Simulation summary

reduced-density amorphous InGaZnO4 (ρ = 5.53 g cm⁻³), H atom (neighbours Ga at 1.61 Å (which has 4 O), Zn at 1.71 Å (4 O); nearest O at 2.35 and 2.68 Å) at interstitial H (charge -1; as H on metal; nearest metals Ga at 1.6 Å, Zn at 1.7 Å, Ga at 3.1 Å, Ga at 3.1 Å and Ga at 3.1 Å) / LAK on r²SCAN geometries (remark: such values missed their lab check, which had only other elements; a learned potential made the glass; usually not the lowest form at this charge) / ²H quadrupolar coupling constant (C_Q): 0.087 MHz / electric field gradient asymmetry parameter: 0.27